{"formula": "a-Te₀.₇₄Ge₀.₂₁Sb₀.₀₅", "xc": "r²SCAN with HSE06's shift", "remark": "a learned potential made the glass", "refractive index n at λ = 1550 nm": 4.484}
{"formula": "amorphous As49Te40Se11", "xc": "r²SCAN with HSE06's shift", "remark": "a learned potential made the glass", "refractive index n at λ = 1550 nm": 4.267}
{"formula": "a-Te₀.₆₃In₀.₁₇Sb₀.₁₂Se₀.₀₈", "xc": "r²SCAN with HSE06's shift", "remark": "a learned potential made the glass", "refractive index n at λ = 1550 nm": 4.252}
{"formula": "a-Se₀.₅Te₀.₃₅Ge₀.₁₅", "xc": "r²SCAN with HSE06's shift", "remark": "a learned potential made the glass", "refractive index n at λ = 1550 nm": 3.211}
{"formula": "a-Se₀.₄₃Ge₀.₂₅Te₀.₁₈As₀.₁₄", "xc": "r²SCAN with HSE06's shift", "remark": "a learned potential made the glass", "refractive index n at λ = 1550 nm": 3.075}
{"formula": "a-Se₀.₆₇Si₀.₃₃", "xc": "r²SCAN with HSE06's shift", "remark": "a learned potential made the glass", "refractive index n at λ = 1550 nm": 2.096}
{"formula": "amorphous As35Sb24Se41", "xc": "r²SCAN with HSE06's shift", "remark": "a learned potential made the glass", "refractive index n at λ = 1550 nm": 3.431}
{"formula": "a-Se₀.₄₈Si₀.₂₈Ge₀.₁₅Sb₀.₀₉", "xc": "r²SCAN with HSE06's shift", "remark": "a learned potential made the glass", "refractive index n at λ = 1550 nm": 2.862}
{"formula": "a-Ge₀.₄₆Te₀.₄₃As₀.₁₁", "xc": "r²SCAN with HSE06's shift", "remark": "a learned potential made the glass", "refractive index n at λ = 1550 nm": 4.839}
{"formula": "a-Se₀.₇₆As₀.₁₉S₀.₀₅", "xc": "r²SCAN with HSE06's shift", "remark": "a learned potential made the glass", "refractive index n at λ = 1550 nm": 2.712}
{"formula": "a-Se₀.₃₉Te₀.₃₆Ge₀.₂₅", "xc": "r²SCAN with HSE06's shift", "remark": "a learned potential made the glass", "refractive index n at λ = 1550 nm": 3.127}
{"formula": "a-Sb₀.₅₈Te₀.₂₇Se₀.₁₅", "xc": "r²SCAN with HSE06's shift", "remark": "a learned potential made the glass", "refractive index n at λ = 1550 nm": 5.264}